Calculated properties

| Compound | Symmetry | Case | Theory | Result |
|---|---|---|---|---|
| indium sesquitelluride | - | isolated sheet, -1% biaxial strain in its plane | GGA-PBEsol | average DOS within approximately ±0.2 eV of the Fermi level 0.393 states/eV per atom; average in-plane stress (tensile positive) -0.950 N/m |
| Al3Cu2 | P-3m1 | - | WC | average DOS within approximately ±0.2 eV of the Fermi level 0.260 states/eV per atom |